Calculated properties

1. NiCo3Si8 [Cmmm], ε_biax = -1.6% in the (001) plane: DFT-PBEsol a-axis lattice constant 7.398 angstrom, b 10.48 angstrom, unit cell dimension c 3.811 angstrom, density ρ 5.170 g/cc, average nearest-neighbor distance ⟨dNN⟩ 2.271 angstrom, minimum first-shell distance around Ni 2.305 angstrom